Computed values

Calculations on ZrScTi2Ni8Al4 (space group I4/mmm) with r2SCAN yield a DOS near E_F (about ±0.4 eV) of 0.670 states/eV per atom.
Calculations on CaFe4Sb12 skutterudite (no spin) with SCAN yield a DOS near E_F (about ±0.4 eV) of 0.877 states/eV per atom.
Calculations on TaCo6Ti5 (space group Cmmm) (at 10 GPa) with PBEsol yield a DOS near E_F (about ±0.4 eV) of 1.230 states/eV per atom, a spin polarization around the Fermi energy of 2.56 % and a largest local spin magnetic moment μ_spin of 0.463 Bohr magnetons.
With HSE06, we obtain for Ba2ScSnO6 (space group P4/mmm) (P4/mmm order with 33% unlike pairs) a DOS near E_F (about ±0.4 eV) of 0.587 states/eV per atom.